When CuSe2Cl (space group P21/c) is calculated with rVV10, the direction-averaged hole mass m_h (harmonic mean) is 1.210 m_e. We ran TASK on ordered ZnTe0.75Se0.25 (space group I4mm) and found that its direction-averaged hole mass m_h (harmonic mean) is 0.383 m_e. We ran HSE06 on Mg2MnI6 (space group P-31m) (remark: doubtful) and found that its direction-averaged hole mass m_h (harmonic mean) is 1.164 m_e. When Al2SiSe (space group I-42d) is calculated with MS-PBEl, the direction-averaged hole mass m_h (harmonic mean) is 0.602 m_e. We ran PBEsol+D3 on PbK2SeTe (space group P21/m) and found that its direction-averaged hole mass m_h (harmonic mean) is 0.622 m_e. When Mg2CdS2Se (space group Cm) is calculated with r2SCAN, the direction-averaged hole mass m_h (harmonic mean) is 0.486 m_e, the VRH shear modulus G is 18.45 GPa, the polycrystalline Young's modulus (Hill) is 49.93 GPa, the Poisson's ratio ν_H in the Hill approximation is 0.353, the polycrystalline longitudinal elastic wave velocity v_l is 4.874 km/s and the transverse elastic wave velocity in the polycrystal is 2.324 km/s. When a free-standing 2D crystal of Ge6SnSe8 (space group R-3) (1-layer-thick film) is calculated with LDA, the direction-averaged hole mass m_h (harmonic mean) is 0.473 m_e. We ran r2SCAN+D3(BJ)-ATM on PdCsO6I (space group P312) (remark: doubtful) and found that its direction-averaged hole mass m_h (harmonic mean) is 4.152 m_e. We ran r2SCAN on ordered AgCNTe0.5S0.5 (space group Pmn21) and found that its direction-averaged hole mass m_h (harmonic mean) is 0.580 m_e and its energy relative to the composition-weighted average of AgCNS and AgCNTe in their Pnnm forms is 15.33 meV atom⁻¹. When MgBa3Ge2 (space group Ibam) is calculated with r2SCAN (remark: doubtful: the gap is so narrow that the bands may be inverted), the direction-averaged hole mass m_h (harmonic mean) is 0.416 m_e. We ran rVV10 on Ge2SnF8 (space group C2/m) (remark: doubtful) and found that its direction-averaged hole mass m_h (harmonic mean) is 1.923 m_e. When ordered Mg0.4Cd0.2Zn0.4S (space group I-4m2) is calculated with AM05, the direction-averaged hole mass m_h (harmonic mean) is 0.525 m_e.